Computed values

With r2SCAN with HSE06 band edges, we obtain for monoclinic sodium antimony disulfide a p type limit above valence band of -0.26 eV and a n type limit below conduction band of 0.55 eV. With DFT-HSE06, we obtain for a nearest-neighbor Se_Si–B_Si pair in silicon a transition level above valence band (+1/0) of 0.87 eV and a transition level below conduction band (+1/0) of 0.27 eV. With r2SCAN with HSE06 band edges, we obtain for Co_Mg in calcium magnesium nitride (P-3m1, #164) a unpaired electrons (charge +2) of 5, a unpaired electrons (charge +1) of 4, a unpaired electrons (charge 0) of 3 and a unpaired electrons (charge -1) of 2. With r2SCAN with HSE06 band edges, we obtain for an Er dopant on a Cu site in Sn$_3$Zn$_3$Cu$_6$Se$_4$S$_8$ (No. 8) (4b position, fractional coordinates 0.34, 0.24, 0.67, optimal growth conditions for forming the defect) (remark: further charges may be stable) a formation energy with Fermi level in mid gap of 2.27 eV.